Simulation summary

| compound | symmetry | system | method | remark | result |
|---|---|---|---|---|---|
| monoclinic Mg2 S1 Se1 Te1 Zn1 | C2, monoclinic | - | DFT-PBEsol | - | shear modulus (Hill average) 17.75 GPa; Young's modulus (Hill average) 47.64 GPa; highest zone-centre vibration of the computed cell 325.4 cm⁻¹; energy of mixing from Mg3SSeTe and Zn3SSeTe in the Imm2 structure -2.291 meV/atom; Poisson's ratio (Hill average) 0.342; longitudinal speed of sound in a polycrystal 4.400 km/s |
| triclinic La4 S1 Se5 | P-1, triclinic | - | PET-MAD-S 1.6 (machine-learned potential) | without LO-TO splitting | highest zone-center phonon frequency 229 cm-1 |
| cubic Ti1 Zn2 Zr1 | Fm-3m, cubic | fixed HfZrZn2 cell | DFT-r2SCAN | - | mean distance to the nearest neighbour 2.859 Å; mean distance from the Ti site to its 8 nearest neighbours 2.859 Å |
| monoclinic Ag1 Cu3 Ir1 | Cm, monoclinic | - | DFT-PBEsol | - | density of states within about 0.4 eV of the Fermi level 0.541 states/eV per atom; highest zone-centre vibration of the computed cell 264.0 cm⁻¹ |